Formula, Symmetry, Method, Result
cubic Ta₂NbRh, Fm3̄m, r2SCAN, per-atom electron population of the occupied Ta(5d) states 3.8; occupied Ta 5d band center relative to the Fermi level -2.70 eV; per-atom electron population of the occupied Nb(4d) states 4.6; occupied Nb 4d band center relative to the Fermi level -2.11 eV; per-atom electron population of the occupied Rh(4d) states 8.1; occupied Rh 4d band center relative to the Fermi level -3.75 eV
Ag2CuPdCl6, P1, r2SCAN+U+rVV10, per-atom electron population of the occupied Cl(3p) states 5.5; VBM-referenced center of mass of the occupied Cl 3p partial DOS -3.15 eV
rhombohedral antimony(III) selenide, R3̄m, r2SCAN+rVV10, per-atom electron population of the occupied Sb(5s) states 1.9; VBM-referenced center of mass of the occupied Sb 5s partial DOS -8.81 eV; per-atom electron population of the occupied Sb(5p) states 2.5; per-atom electron population of the occupied Se(4p) states 4.4; VBM-referenced center of mass of the occupied Se 4p partial DOS -3.19 eV
hexagonal Ta₃V₂Ga₃, P6₃/mcm, r2SCAN, per-atom electron population of the occupied Ta(5d) states 4.0; occupied Ta 5d band center relative to the Fermi level -2.19 eV; per-atom electron population of the occupied V(3d) states 3.9; occupied V 3d band center relative to the Fermi level -1.62 eV; per-atom electron population of the occupied Ga(4s) states 1.1; occupied Ga 4s band center relative to the Fermi level -7.22 eV
U5O12Cl, Pmma, r2SCAN+U, per-atom electron population of the occupied U(6d) states 1.5; VBM-referenced center of mass of the occupied U 6d partial DOS -4.00 eV; per-atom electron population of the occupied U(5f) states 2.5; VBM-referenced center of mass of the occupied U 5f partial DOS -1.75 eV; per-atom electron population of the occupied O(2p) states 4.5; VBM-referenced center of mass of the occupied O 2p partial DOS -3.03 eV
GdNi2Si2, I4/mmm, r2SCAN, per-atom electron population of the occupied Gd(5d) states 2.4; occupied Gd 5d band center relative to the Fermi level -2.94 eV; per-atom electron population of the occupied Gd(4f) states 7.0; occupied Gd 4f band center relative to the Fermi level -4.87 eV; per-atom electron population of the occupied Ni(3d) states 8.9; occupied Ni 3d band center relative to the Fermi level -2.32 eV
tetragonal Sr₈As₅S, I4̄, r2SCAN+rVV10, per-atom electron population of the occupied As(4s) states 1.8; occupied As 4s band center relative to the Fermi level -9.03 eV; per-atom electron population of the occupied As(4p) states 4.9; occupied As 4p band center relative to the Fermi level -0.91 eV; per-atom electron population of the occupied S(3p) states 5.4; occupied S 3p band center relative to the Fermi level -2.68 eV
orthorhombic VMo₃P₂, Immm, r2SCAN, per-atom electron population of the occupied V(3d) states 4.1; occupied V 3d band center relative to the Fermi level -2.56 eV; per-atom electron population of the occupied Mo(4d) states 5.4; occupied Mo 4d band center relative to the Fermi level -2.96 eV; per-atom electron population of the occupied P(3p) states 3.5; occupied P 3p band center relative to the Fermi level -5.30 eV